Simulation summary

With r²SCAN+rVV10, we obtain for tetragonal (P42/nmc) HfO2 with Mg on 3.12% of the cation sites and compensating vacancies on 1.56% of the O sites (clamped to the polar phase's (001) plane at -2% biaxial strain, in its own lowest orientation, one quasi-random Hf31MgO63 cell) (remark: the cell is held, and may deform if free) a mean Born effective charge of Mg of 2.25 e, a mean Born effective charge of Hf of 5.22 e and a mean Born effective charge of O of -2.60 e.